{"compound": "amorphous InGaZnO4 of low density (5.24 g/cm³)", "system": "O atom (neighbours Zn at 1.93 Å (which has 4 O), In at 2.10 Å (6 O), Zn at 2.11 Å (5 O), In at 2.16 Å (5 O)), defect-free, quenched sample 2, 1 eV broadening, energy scale calibrated to ZnO's measured peak", "method": "r²SCAN with half a core hole", "remark": "not checked against measurements; a learned potential made the glass", "peak cross-section of the O K-edge absorption (1st of 3 peaks) [Mb]": 1.00, "peak cross-section of the O K-edge absorption (2nd of 3 peaks) [Mb]": 1.06, "peak cross-section of the O K-edge absorption (3rd of 3 peaks) [Mb]": 0.93}
{"compound": "electron-induced heterolytic cleavage SiHCl₂I → SiHClI⁺ + Cl⁻ in the gas phase", "method": "PBE0-D3(BJ)//ωB97X-D3(BJ)", "remark": "not checked against measurements", "thermochemical threshold energy at 0 K [eV]": 8.62}
{"compound": "tetragonal niobium trialuminide", "space_group": "I4/mmm", "system": "D0_22-ordered, no deviation from stoichiometry", "method": "r²SCAN + transition-state theory with r²SCAN vibrations", "remark": "this method missed its lab check on diffusion in compounds; leaves out a mechanism that could be faster; uses lower magnetic states in which it wasn't relaxed; a lower path may exist", "Arrhenius activation energy at 300 °C of the net-transport (not tracer) diffusivity of whole formula units (along c) [eV]": 5.26, "log10 of the net-transport (not tracer) diffusivity of whole formula units in cm²/s at 100 °C (along c)": -70.2, "log10 of the net-transport (not tracer) diffusivity of whole formula units in cm²/s at 300 °C (along c)": -45.4, "log10 of the net-transport (not tracer) diffusivity of whole formula units in cm²/s at 400 °C (along c)": -38.6, "prefactor of the net-transport (not tracer) diffusivity of whole formula units (along c) [cm²/s]": 6, "activation volume of the net-transport (not tracer) diffusivity of whole formula units (along c) [atomic volumes]": 1.65}
{"compound": "amorphous SiO2 with 4.1 OH per nm²", "system": "band of the symmetric C-H stretch of CH3 bonded to C (2 modes per cell) at the reacting site after the step O-H* + Hf(NEtMe)4 → O-Hf(NEtMe)3* + HNEtMe, 1.5 nm² cell", "method": "r²SCAN+rVV10", "remark": "not checked against measurements; one small patch, and a learned potential made the glass; the product may have lower forms", "infrared intensity (per cell, field normal to the surface) [km/mol]": 6.2}
{"compound": "a 2-atom Cu cluster on bare GaN(10-10)", "system": "lowest form found, unreacted with the surface", "method": "HSE06+D3(BJ)//r²SCAN+rVV10", "remark": "the same calculation in r2SCAN+rVV10 missed its lab check; the flat form isn't level", "binding energy per atom against isolated adatoms (positive if bound) [eV]": 0.42, "energy to detach one atom as an isolated adatom [eV]": 0.84, "binding energy per atom against free atoms (positive if bound) [eV]": 2.56}
{"compound": "N dopant at the O site of amorphous Ga-Zn-O with cation ratio Ga:Zn = 2:1", "system": "host O site with Ga/Zn/Zn/Ga neighbours originally at 1.94/1.97/1.98/2.13 Å", "method": "HSE06 (relaxed in HSE06)", "remark": "a learned potential made the glass; not checked against measurements, and a related check on crystals missed; one site in one model", "effective correlation energy U [eV]": -0.33}
{"compound": "ruthenium thermal ALD on Ru(0001), metal precursor Ru₃(CO)₁₂, co-reactant 1,3-C6H8 (1,3-cyclohexadiene)", "system": "doses: 10 Pa for 2 s then 100 Pa for 10 s, with 5 s purges, chd: 1,3-cyclohexadiene", "method": "a mean-field microkinetic model on r²SCAN+rVV10//rev-vdW-DF2 (worse than guessing on published processes)", "remark": "this model missed its lab check; the model has no sink for the precursor's carbon, so any that stays limits growth; unlimited, CVD-like growth from an endless supply of gas, with solid C favoured", "net Ru growth per cycle (200 °C) [atoms/nm²]": 24, "net Ru growth per cycle (300 °C) [atoms/nm²]": 1400, "net Ru growth per cycle (400 °C) [atoms/nm²]": 0.60}
{"compound": "clean (110) surface of molybdenum", "system": "(diethylamino)trimethylsilane adsorbed, surface cell area 1.12 nm²", "method": "transition-state theory on rev-vdW-DF2//r²SCAN+rVV10", "remark": "this method missed its lab check on desorption", "Arrhenius activation energy of molecular desorption (250 °C) [eV]": 0.93, "log10 of the rate constant of molecular desorption in s⁻¹ (150 °C)": 7.9, "log10 of the rate constant of molecular desorption in s⁻¹ (250 °C)": 10.0, "log10 of the rate constant of molecular desorption in s⁻¹ (350 °C)": 11.4, "log10 of the rate constant of molecular desorption in s⁻¹ (450 °C)": 12.4}
{"compound": "process MoF(NH₂)(g) + e⁻ → Mo(NH₂)(g) + F⁺(g) + 2e⁻", "method": "r²SCAN-D4//ωB97X-D3(BJ)", "remark": "not checked against measurements; a structure keeps a stray imaginary mode", "thermochemical threshold energy at 0 K [eV]": 23.12}
{"compound": "monoclinic hafnium zirconate", "space_group": "Pc", "system": "Fe_Hf, polar orthorhombic phase, Hf and Zr in alternate (001) planes, charge -1, spin 5/2, about C1 symmetry, nucleus: O with 1 Fe at 2.10 Å, 2 Zr at 2.13 to 2.29 Å and 1 Hf at 2.23 Å, 2.1 Å from the atom with the most spin", "method": "HSE06", "isotropic ¹⁷O hyperfine coupling a [MHz]": -9.13, "axial ¹⁷O hyperfine coupling b (A∥ = a + 2b) [MHz]": -2.37, "quadrupole coupling eQVzz/h of ¹⁷O [MHz]": 1.12, "field-gradient asymmetry η": 0.61, "net spin on the atom (in its Voronoi cell) [electrons]": 0.081, "net s spin on the atom (in its PAW sphere) [electrons]": 0.006}
{"compound": "ZrO₂ in the polar orthorhombic Pca2_1 structure with Gd replacing 6.25% and Si replacing 3.12% of the cations, charge-balanced by vacancies on 1.56% of the O sites", "system": "stress-free, single Zr₂₉Gd₂SiO₆₃ special quasirandom structure, collective polarization reversal through the nonpolar tetragonal intermediate", "method": "PBEsol", "remark": "not checked against measurements", "switching barrier [meV per formula unit]": 33.8, "energy of the reversed state relative to the start, with the dopants left in place [meV per formula unit]": 30.2, "spontaneous polarization (half the charge switched along c) [μC/cm²]": 43.0}
{"compound": "amorphous In-Ga-Zn oxide (In:Ga:Zn = 1:1:2)", "system": "In atom (bonded to 5 O; to 6 O without the defect; 2.46 Å from the defect) at an O vacancy holding one H (charge +1; as H on metal; the missing O was bonded to 2 In and 2 Zn; nearest metals Zn at 1.9 Å, In at 2.1 Å, In at 2.5 Å, Zn at 3.0 Å and Ga at 3.4 Å)", "method": "r2SCAN", "remark": "such values missed their lab check, which had only other elements; a learned potential made the glass", "quadrupole coupling C_Q of ¹¹⁵In [MHz]": -250, "field-gradient asymmetry η": 0.81}